Calculations on Ca3CCl2 (#71) with r2SCAN+rVV10 yield an E_f of -1.43 eV/atom.
Calculations on Co3La2Ba3Te4 (#166) with DFT (r2SCAN) yield an E_f of -1.30 eV/atom.